DFT results

According to r²SCAN molecular dynamics, one impact of a neutral 50 eV Ar atom on chlorinated monoclinic HfO2(-111) with 2.3 terminal and 6.9 bridging Cl per nm² (incident along the normal, aimed at a point 0.1 Å from the highest Hf atom, on a line that passes 0.10 Å from Hf at the top and 1.27 Å from O 1.5 Å below the top, slab at 0 K, depths below the host's highest atom, negative above it) (remark: one trajectory, not a mean) has a kinetic energy of the substrate at t = 0.8 fs of 0.00 eV, a kinetic energy of the substrate at t = 5 fs of 0.00 eV, a kinetic energy of the substrate at t = 9.2 fs of 0.00 eV, a kinetic energy of the substrate at t = 13.4 fs of 0.06 eV, a kinetic energy of the substrate at t = 17.8 fs of 0.49 eV and a kinetic energy of the substrate at t = 22.7 fs of 2.36 eV.
According to r²SCAN molecular dynamics, one impact of a neutral 50 eV Ar atom on α-quartz SiO2(0001) (9.7 geminal silanols per nm²) with 9.7 OH per nm² replaced by F (incident at 0° to the surface normal, trajectory 1.19 Å from F (height 1.3 Å above the top) and 1.39 Å from a top-level Si, 0 K slab, depth zero at the host's highest atom and increasing inward) (remark: one trajectory, not a mean) has a kinetic energy of the substrate at t = 28.3 fs of 9.68 eV, a kinetic energy of the substrate at t = 34.3 fs of 11.76 eV, a kinetic energy of the substrate at t = 39 fs of 19.27 eV, a kinetic energy of the substrate at t = 81.8 fs of 18.77 eV, a kinetic energy of the substrate at t = 204.6 fs of 14.99 eV and a kinetic energy of the substrate at t = 322.2 fs of 13.42 eV.
According to r²SCAN molecular dynamics, one impact of a neutral 25 eV Ar atom on bare Si(100), with buckled dimers (p(2×2)) (incident at 55° from the normal, on a line that passes 0.80 Å from Si at the top and 1.31 Å from Si 1.4 Å below the top, slab at 0 K, depths below the host's highest atom, negative above it) (remark: one trajectory, not a mean) has a kinetic energy of the substrate at t = 43.6 fs of 12.67 eV, a kinetic energy of the substrate at t = 72.8 fs of 7.84 eV, a kinetic energy of the substrate at t = 102.1 fs of 4.42 eV, a kinetic energy of the substrate at t = 131 fs of 2.85 eV, a kinetic energy of the substrate at t = 160.1 fs of 4.46 eV and a kinetic energy of the substrate at t = 201.3 fs of 5.42 eV.